{"formula": "Hf2ZrPbB5", "sg": "P-6m2", "xc": "DFT-r2SCAN", "volume per atom [Å³/atom]": 12.6}
{"formula": "Nd3Ru4Ge13", "sg": "Pm-3n", "xc": "DFT-r2SCAN", "volume per atom [Å³/atom]": 18.8}
{"formula": "NdCuGe", "sg": "P63/mmc", "xc": "DFT-r2SCAN", "volume per atom [Å³/atom]": 20.9}
{"formula": "KNaUSiO6", "sg": "P42/m", "xc": "DFT-r2SCAN", "volume per atom [Å³/atom]": 14.4}
{"formula": "Zr15Ni16Sn14Sb2", "sg": "I-42m", "xc": "DFT-r2SCAN", "volume per atom [Å³/atom]": 19.4}
{"formula": "K2Ca7", "sg": "P-3m1", "xc": "r2SCAN+rVV10", "volume per atom [Å³/atom]": 47.1}
{"formula": "Rh2NbIn", "sg": "I4/mmm", "xc": "revTPSS", "volume per atom [Å³/atom]": 15.8}
{"formula": "Ti3Te2O12", "sg": "R-3", "xc": "DFT-HSE06", "volume per atom [Å³/atom]": 16.5}
{"formula": "Sr7Cu16ZnO24", "sg": "P1", "xc": "r2SCAN+U", "volume per atom [Å³/atom]": 13.0}
{"formula": "CdAl2SiSb4", "sg": "I-42m", "xc": "r2SCAN+rVV10", "volume per atom [Å³/atom]": 29.5}
{"formula": "ordered Ba2.5Sr0.5MgSi2O8", "sg": "P2/c", "xc": "PBE0", "volume per atom [Å³/atom]": 14.1}
{"formula": "Y18MnMo5O36", "sg": "P-1", "xc": "r2SCAN+U", "volume per atom [Å³/atom]": 14.1}
{"formula": "BiMgTaO6", "sg": "P-421m", "xc": "DFT-r2SCAN", "volume per atom [Å³/atom]": 12.1}
{"formula": "TaWMoAl", "sg": "Pmmm", "xc": "DFT-r2SCAN", "volume per atom [Å³/atom]": 15.9}
{"formula": "Hg36O35(O3)", "sg": "C2", "xc": "DFT-HSE06", "volume per atom [Å³/atom]": 18.4}
{"formula": "Li2NpGe2", "sg": "I4/mmm", "xc": "DFT-r2SCAN", "volume per atom [Å³/atom]": 19.0}
{"formula": "In2VO4(PO4)", "sg": "Amm2", "xc": "DFT-r2SCAN", "volume per atom [Å³/atom]": 12.8}
{"formula": "Na3Ca2Th3F18", "sg": "I-43m", "xc": "r2SCAN+rVV10", "volume per atom [Å³/atom]": 13.8}
{"formula": "TiNbAl2", "sg": "Cmmm", "xc": "DFT-r2SCAN", "volume per atom [Å³/atom]": 16.4}
{"formula": "MgGa2SnN4", "sg": "I-42m", "xc": "DFT-HSE06", "volume per atom [Å³/atom]": 12.5}
{"formula": "CuZn7Al7GeP8S8", "sg": "Cm", "xc": "r2SCANh", "volume per atom [Å³/atom]": 19.8}
{"formula": "LaThGe2", "sg": "Cmcm", "xc": "DFT-r2SCAN", "volume per atom [Å³/atom]": 28.1}
{"formula": "NaCaPd6", "sg": "P63/mmc", "xc": "DFT-r2SCAN", "volume per atom [Å³/atom]": 16.5}
{"formula": "Sr32RhSn15", "sg": "Im-3m", "xc": "DFT-r2SCAN", "volume per atom [Å³/atom]": 42.1}